DFT results

Within TPSS, Ti4CN3 (Cmmm, No. 65) (+1% biaxial strain parallel to (100)) is found to have a density of states within about 0.2 eV of the Fermi level of 0.377 states/eV per atom.
Within optB88-vdW, VMg4N4 (P-43m, No. 215) is found to have a density of states within about 0.2 eV of the Fermi level of 0.318 states/eV per atom, a spin polarisation near the Fermi level of 99.96 % and a largest spin moment on one atom of 0.996 μB.